Computed values

When Ba₂CuF₆ [Cmce] is calculated with r2SCAN+U+rVV10, the formation energy per atom is -3.48 eV per atom.